Calculated properties

hybrid DFT (HSE06) gives the complex formed by an oxygen vacancy defect and hydrogen at an interstitial site in monoclinic HfO2 (No. 14) (3-fold Hf-coordinated O site, mean distance 2.08 Å, total magnetic moment 0 μB for q = +1 and 1 μB for q = 0) (remark: one charge is never the lowest (negative U)) a mass-weighted displacement ΔQ between the charge states (+1/0) of 2.35 amu^½ Å and a largest displacement of an atom between the charge states (+1/0) of 0.13 Å.

a mean-field microkinetic model on rev-vdW-DF2 (worse than guessing on published processes) gives thermal ALD of CuAl2 on Al/Cu-terminated θ-CuAl2(101) from Cu(P(CH3)3)(acac), then AlI3, then H2 (doses: 10 Pa for 2 s then 100 Pa for 10 s then 100 Pa for 10 s, with 5 s purges, acac: acetylacetonate) (remark: this model missed its lab check; growth from the precursor alone may be false; the precursor already loosens a ligand as it lands; the model has no sink for the precursor's carbon, so any that stays limits growth; saturation is unsure, as dense layers rebuild the surface; no growth of CuAl2, with solid Al2O3 favoured; that may be false, as this functional puts deposition too far uphill) a net Al growth per cycle (100 °C) of -0.011 atoms/nm² and a net Cu growth per cycle (100 °C) of 0.00 atoms/nm².

r²SCAN+rVV10 predicts that the removal of one surface atom as Nb(g) on initially bare NbN(100) after substitution of 10.3 N/nm² by O (0.78 nm² surface cell) (remark: not checked against measurements; a rebuilt layer, which a real surface needn't reach; an upper bound) has a removal energy (at the easiest site found, with any ligands taken from the surface) of 7.96 eV.

r²SCAN+rVV10 on rescaled rev-vdW-DF2 geometries gives inward migration of atomic hydrogen at the (110) surface of molybdenum (10.7 H/nm² (6/cell), weakest-bound adatom, surface → subsurface (≤ 2.15 Å deep), most stable site of each, rest on the surface) (remark: not checked against measurements; the saddle leads to a state with another adatom moved) an overall barrier (without zero-point energy) of 1.15 eV.

RPBE ΔSCF on r²SCAN+rVV10 geometries predicts that a surface O atom (bonded to 2 Ru, and to C of the adsorbate; 0.4 Å above the adsorbate-free surface's top heavy atom) beside intact adsorbed CpH on Ru(0001), with a quarter layer of O in hcp hollows (2×2) (coverage 0.99 per nm²) (remark: its lab check passed, but had no case like this; a bond of the surface opens) has a core-level O 1s binding energy (from the Fermi level, calibrated to one measured line) of 530.70 eV.

ωB97M-V//r²SCAN+rVV10 gives the reaction O-SiMe3* + Ta(NMe2)5 → O-Ta(NMe2)4* + SiMe3(NMe2) (inhibitor's displacement; following O-H* + SiMe3(NMe2) → O-SiMe3* + HNMe2; the grafted Si is bonded to one O of the surface) on SiO2(101) surface (α-cristobalite) bearing 4.9 OH/nm² as single silanols (1.63 nm² surface cell) (remark: not checked against measurements) an adsorption energy before reaction (negative if bound) of -1.05 eV, a reaction energy (from the separated reactants to the separated products) of -0.34 eV, a reaction energy (from the separated reactants to the separated products, at the best site found) of -0.45 eV, a reaction energy (from the separated reactants to the adsorbed products, before desorption) of -0.83 eV and a desorption energy of the gaseous product of 0.49 eV.

r²SCAN ΔSCF predicts that a Ga atom (neighbours O at 1.80, 1.86 and 1.92 Å; H at 1.62 Å; nearest metal Zn at 2.89 Å; 1.6 Å from the defect) at an O vacancy holding two H (charge +2; as one H on metal and a hydroxyl; the missing O was bonded to 1 Ga and 3 Zn; nearest metals Ga at 1.6 Å, Zn at 2.1 Å, Zn at 2.1 Å, Zn at 2.6 Å and In at 3.4 Å) in amorphous In-Ga-Zn oxide (In:Ga:Zn = 1:3:6) (remark: not checked against measurements; a learned potential made the glass; without the cell's charged background, about 0.2 eV higher per unit of positive charge) has a core-level Ga 2p binding-energy shift (relative to its element's mean in the defect-free film) of 0.60 eV.

PBEsol on HSE06 geometries gives the complex formed by a silicon substitutional on germanium and an yttrium substitutional on germanium in alpha-quartz GeO2 (No. 152) (charge 0, spin 1/2, about C1 symmetry, nucleus: O with 1 Ge at 1.70 Å and 1 Y at 2.08 Å, 2.87 Å from the atom with the most spin) (remark: a lower, rearranged state exists) an isotropic ¹⁷O hyperfine coupling a of -9.12 MHz, an axial ¹⁷O hyperfine coupling b (A∥ = a + 2b) of -21.8 MHz, a quadrupole coupling eQVzz/h of ¹⁷O of -4.88 MHz and a net spin on the atom (in its Voronoi cell) of 0.145 electrons.

DD-PBE0 on HSE06 geometries gives Ta on Al's site in wurtzite AlN (P63mc) (charge 0, spin 1, about C3v symmetry, nucleus: Al with 4 N at 1.87 to 1.92 Å, 2.88 Å from the atom with the most spin, mean of 3 alike) (remark: the isotropic part lacks core polarization) an isotropic ²⁷Al hyperfine coupling a of 11.7 MHz and an axial ²⁷Al hyperfine coupling b (A∥ = a + 2b) of -0.27 MHz.

rev-vdW-DF2 predicts that conversion of the ring species cyclo[CCH2CH2CCHCH2CHCH]* to cyclo[CCCH2CH2CCHCH2CH]* with release of H* onto Ir(100) has a C-H distance in the transition state (breaking bond) of 1.47 Å, a magnitude of the transition state's imaginary frequency (rigid slab) of 737 cm-1, a net Bader charge on the adsorbate in the transition state of -0.50 e and a zero-point correction to the forward barrier of -0.09 eV.

r²SCAN+rVV10 gives the band of the antisymmetric deformation of CH3 bonded to Al (10 modes per cell) at the reacting site after the step O-SiMe3* + Al2Me6 → O-Al2Me5* + SiMe4 (earlier: SiMe3(NMe2) binds at O-H and loses NMe2 as HNMe2) on hydroxylated α-Al2O3(0001) slab bearing 15.3 bridging OH per square nanometer of surface (cell area 1.4 nm²) (remark: such values missed their lab check in r2SCAN+rVV10; the product may have lower forms) a harmonic wavenumber (intensity-weighted mean) of 1456 cm-1 and a harmonic wavenumber with D in place of H of 1052 cm-1.

ωB97M-V/SMD//B3LYP-D4 gives the second intermediate in the aqueous cleavage of the Si-N bond of Si(OH)3-NHSiH3 (a cluster model of silicon nitride) by OH⁻ (2 further explicit waters, etchant at 1 mol/L, associative path; at this point: adduct) a Si-N Wiberg bond order (bond to the leaving group) of 0.36, an intrinsic atomic orbital charge on the central Si of 1.85 e and an intrinsic atomic orbital charge on the leaving N of -0.96 e.

hybrid DFT (HSE06) predicts that interstitial H near the interface of Si3N4 on Si(111) (5.8 Å into the Si from interface 1, bonded to 2 Si at charge +1, bonded to 1 Si at charge -1) (remark: one site in one model; a metastable level; this method missed its lab check) has a transition level above valence band of amorphous Si3N4 (0/-1) of 2.22 eV and a transition level below conduction band of amorphous Si3N4 (0/-1) of 2.22 eV.

RPBE//rev-vdW-DF2 gives C2H2 adsorbed on Si-terminated ZrSi2(021) (axes c < a < b) (remark: the same calculation in rev-vdW-DF2 missed its lab check) an adsorption energy (negative if bound) of -1.90 eV and a formation energy (against CH4(g) and H2(g)) of 2.64 eV.

r²SCAN+rVV10 predicts that a wurtzite Al0.67Sc0.33N(0001) thin-film capacitor with its top and bottom Pt(111) electrodes shorted together (8 cation planes thick, ordered alloy with zigzag chains of the rarer cation, fcc Pt strained to fit the film, abrupt single-domain model, with Mo in place of the metal of the electrode's first plane at its top interface, polarized away from the top interface, at the interface that the polarization points toward) (remark: not checked against measurements; an electrode reconstructed) has a distance from the film's outermost cations to the electrode's first plane of 2.41 Å, a buckling of the electrode's first plane of 0.11 Å, a Bader charge of the nearer half of the electrode of -5.94 e/nm², a mean Bader charge of the film's outermost N of -2.18 e and a greatest height of the film's N beyond its outermost cations of -0.51 Å.

HSE06-D3(BJ)//r²SCAN+rVV10 gives the reaction Sc(OCH3)2* + CH3OH(g) → Sc(OCH3)3* + H* (on O) at a top Sc atom (originally bonded to 5 O) on Sc2O3 (bixbyite), (111) surface, no adsorbates (1.67 nm² surface cell) (remark: not checked against measurements; a state may be metastable) a reaction energy of the ligand's uptake of -1.19 eV.

RPBE//rev-vdW-DF2 gives the Mo(PF3)6* → Mo(PF3)5* + PF3* step on Si-terminated tetragonal-phase MoSi2(112) at an Cl pre-coverage of 2.4 nm⁻² (surface cell area 1.65 nm²) (remark: the reactant is unbound in this method, so this means little) an activation barrier from the adsorbed reactant of 1.64 eV.

r²SCAN+rVV10//rev-vdW-DF2 gives the reaction Ru(C6H6)(chd)* → Ru(cyclo[CH2CHCHCHCHCH])(C6H6)* + H* on Al-terminated RuAl(100) precovered with 22.3 Ru per nm² (1.61 nm² cell, chd: 1,3-cyclohexadiene) (remark: the same calculation in rev-vdW-DF2 missed its lab check on clean surfaces' barriers; the barrier may be far too high, as the path may not begin at the reactant's lowest pose; the saddle has no imaginary mode on a rigid slab; the program warned about an electronic state; the search may have missed a lower arrangement of the layer; DFT didn't follow the whole path; it binds differently on the clean surface) an energy of the transition state less that on the clean surface, both relative to the gas of -5.86 eV.

DFT (r2SCAN) gives an O atom (bonded to 1 In and 3 Zn; 3.08 Å from the defect) at an O vacancy holding one H (charge -1; as H on metal; the missing O was bonded to 1 In and 2 Zn; nearest metals Zn at 1.8 Å, In at 2.4 Å, Zn at 2.4 Å, In at 3.4 Å and Zn at 3.7 Å) in amorphous ternary oxide containing indium and zinc in a mole ratio of 1 to 1 (remark: such values missed their lab check; a learned potential made the glass; it may ionize in a larger cell; metals trap two of the electrons, and in HSE06 such forms are almost never as stable as charge +1) a quadrupole coupling C_Q of ¹⁷O of -2.46 MHz and a field-gradient asymmetry η of 0.18.

DFT (r2SCAN) gives Al on Ga's site next to a vacancy of Ga in wurtzite GaN (P63mc) (charge -1, C1 symmetry, local vibrational mode: the 4th highest of 5, in a phonon gap) a share of the mode's kinetic energy (on the defect's Al) of 0.43, a share of the mode's kinetic energy (on a nearby N, the higher in share of 2 such) of 0.07, a share of the mode's kinetic energy (on a nearby Ga) of 0.07, a share of the mode's kinetic energy (on an N 1.90 Å from the defect's Al) of 0.06, a share of the mode's kinetic energy (on an N 1.91 Å from the defect's Al) of 0.04 and a share of the mode's kinetic energy (on a nearby N, the lower in share of 2 such) of 0.02.

DFT (PBEsol) predicts that the band of the symmetric Ge-H stretch of GeH3 bonded to Ge (one mode per cell) at the reacting site after the step Ge2H6(g) → Ge2H5* + H* (at the two atoms of one dimer (bare Si and bare Si)) on Si(001)-(2×1):H surface (termination intact outside the sites involved) (cell area 2.4 nm²) (remark: not checked against measurements; the product may have lower forms; rough, from few k-points) has an infrared intensity (per cell, summed over both in-plane directions) of 25 km/mol.

harmonic transition-state theory on optB88-vdW//rev-vdW-DF2 predicts that the reaction cyclo[CH(SiI)CHCHCHCH]* → (Cp)* + SiI* on Co/Si-terminated CoSi2(110) (remark: the same calculation in rev-vdW-DF2 missed its lab check on barriers) has a log10 of the forward rate constant in s⁻¹ (200 °C) of 7.2, a log10 of the forward rate constant in s⁻¹ (300 °C) of 8.5, a log10 of the forward rate constant in s⁻¹ (400 °C) of 9.3 and a log10 of the backward rate constant in s⁻¹ (300 °C, per site at unit coverages) of 5.2.

HSE06 ΔSCF on r²SCAN+rVV10 geometries gives a Xe atom (no bond to the surface) of reacted XeF2 (split into Xe (with no bond to the surface) and 2 × F (on Si)) on adsorbate-free (100) surface of Si0.5Ge0.5 with p(2×2)-ordered tilted dimers (adsorption density 0.82 nm⁻²) (remark: its lab check passed, but had no case like this; one random arrangement of the alloy; other products may be lower) a core-level Xe 3d5/2 binding energy (from the vacuum level of the adsorbate-free surface, calibrated to one measured line) of 675.26 eV.

transition-state theory on HSE06//r²SCAN+rVV10 with r²SCAN+rVV10's prefactor predicts that a single O adatom on bare InAs(110) (remark: the same calculation in r2SCAN+rVV10 missed its lab check on barriers; the saddle lies beneath the surface; the prefactor is assumed, and may be tenfold off) has a rate per path of hopping in the easiest direction (25 °C) of 4.9e-21 s⁻¹, a rate per path of hopping in the easiest direction (100 °C) of 2.3e-14 s⁻¹, a rate per path of hopping in the easiest direction (250 °C) of 9.4e-07 s⁻¹ and a rate per path of hopping in the easiest direction (400 °C) of 0.016 s⁻¹.

DFT (r2SCAN) gives a Ga atom (neighbours O at 1.82, 1.85, 1.90 and 1.91 Å; nearest metal Ga at 3.02 Å; 2.16 Å from the defect) at an O vacancy (charge +2; the missing O was bonded to 2 Ga and 2 Zn; nearest metals Ga at 2.2 Å, Zn at 2.4 Å, Ga at 2.4 Å, Zn at 2.7 Å and Zn at 2.8 Å) in amorphous Ga-Zn oxide (Ga:Zn = 2:1) (remark: such values missed their lab check; a learned potential made the glass) a quadrupole coupling C_Q of ⁷¹Ga of 28.1 MHz and a field-gradient asymmetry η of 0.44.

hybrid DFT (HSE06) predicts that Cl on O's site in amorphous In-Zn oxide (In:Zn = 5:1) (remark: a learned potential made the glass; not checked against measurements; the sites that gave a value needn't be typical; some of the neutral vacancies are shallow in r2SCAN, and may ionise in a larger cell) has a standard deviation over sites of the Fermi level, counted upwards from the conduction band minimum, at which the ion takes two electrons and parts into a neutral O vacancy and a distant ion (charge +1) of 0.51 eV.

HSE06 ΔSCF on r²SCAN+rVV10 geometries gives a surface Ga atom (bonded to 5 O, and to N of the adsorbate; 1.7 Å below the adsorbate-free surface's top heavy atom) beside the adsorbed product of the step O-H* + Zr(NMe2)4 → O-Zr(NMe2)3* + HNMe2 on OH-covered β-Ga2O3(010) (terminal hydroxyl density 5.8 nm⁻², bridging hydroxyl density 5.8 nm⁻²) (adsorption density 0.73 nm⁻²) (remark: its lab check passed, but had no case like this; its calibration, in a metal, may not carry over; the product may have lower forms) a core-level Ga 2p3/2 binding energy (from the vacuum level of the adsorbate-free surface, calibrated to one measured line) of 1122.25 eV.

ωB97M-V/C-PCM//B3LYP-D4 predicts that the Si-O bond of Si(OH)2-O in the Si(OH)2O(SiH2O)4 ring broken by aqueous H3PO4 plus H3O⁺, as a cluster model of SiO2 (with 3 extra water molecules treated explicitly, 1 mol L⁻¹ preassembled etchant, via an associative pathway) (remark: this method missed its lab check; the change with temperature is unreliable) has a log10 of the Eyring rate per bond in s⁻¹ (80 °C, 1 mol/L of preassociated etchant) of -0.1 and a log10 of the Eyring rate per bond in s⁻¹ (160 °C, 1 mol/L of preassociated etchant) of 0.1.

r²SCAN+rVV10 on rev-vdW-DF2 geometries gives an ordered monolayer of the amine C10H6F17N (R-NH2 → RNH2*, R = 1H,1H,2H,2H-perfluorodecyl) on clean gold (111) surface (coverage 3.43 molecules nm⁻², 1 per surface cell) (remark: this kind of calculation missed its lab check; such changes were mostly too negative; without the herringbone reconstruction) a change in work function on coating of -0.94 eV.

DFT (r2SCAN) predicts that an extra Cl atom in amorphous Ta4N (in one cell, at the highest saddle of the easiest endless path, with nearby atoms Ta 2.47, Ta 2.47, Ta 2.49, Ta 2.51, Ta 2.62, Ta 2.98 Å away, without zero-point energy) (remark: not checked against measurements; a most stable site has a host atom moved to another place, and a lower one may have been missed; for H in metallic glasses such barriers are mostly above the measured ones; a learned potential made the glass) has an activation energy of diffusion of 2.67 eV.

r²SCAN + transition-state theory predicts that H interstitial in amorphous In-Ga-Zn-O (In:Ga:Zn = 5:1:6) (162-atom supercell, sample 1) (remark: a learned potential made the glass; the activation energy is too high, to judge by measurements) has a log10 of the diffusivity's Arrhenius prefactor in cm²/s (charge +1, 100 to 400 °C) of -1.1.

HSE06 on r²SCAN geometries predicts that an O atom (bonded to 2 Ga and 2 Zn; 3.63 Å from the defect) at interstitial H (charge -1; as H on metal; nearest metals Zn at 1.7 Å, Zn at 1.7 Å, Ga at 2.6 Å, Ga at 3.0 Å and Zn at 3.4 Å) in amorphous Ga-Zn oxide (Ga:Zn = 1:1) (remark: such values missed their lab check; a learned potential made the glass; the structure isn't a minimum in HSE06; usually not the lowest form at this charge) has a quadrupole coupling C_Q of ¹⁷O of -3.55 MHz.